Computed values

Ru2Pu2CP2 [C2/m, no. 12] by r2SCAN -> calculated electronic band gap E_g with SOC included 0.00 eV
CuIr3Y4 [P4/mmm, no. 123] by r2SCAN -> calculated electronic band gap E_g with SOC included 0.00 eV
Rh2GeSb [Pmn21, no. 31] by r2SCAN -> calculated electronic band gap E_g with SOC included 0.00 eV
V3W2Mo [Cmmm] by r2SCAN -> calculated electronic band gap E_g with SOC included 0.00 eV
BiNi4Mg [F-43m, no. 216] by r2SCAN -> calculated electronic band gap E_g with SOC included 0.00 eV
Ga2PtPd9 [P4/mmm, no. 123] by r2SCAN -> calculated electronic band gap E_g with SOC included 0.00 eV
Ta3PaK4O12 [Im-3m, no. 229] by HSE06 -> calculated electronic band gap E_g with SOC included 4.00 eV
Hf2S [P-3m1, no. 164] by r2SCAN -> calculated electronic band gap E_g with SOC included 0.00 eV